* YGaSe2 (yttrium gallium selenide) in R-3m, no. 166, (11-20)-oriented surface, 4.0 Å film: HSE06 average nearest-neighbor distance ⟨dNN⟩ 2.752 Å, slab thickness d between the centres of the outermost atoms 2.104 Å, minimum interatomic distance 2.712 Å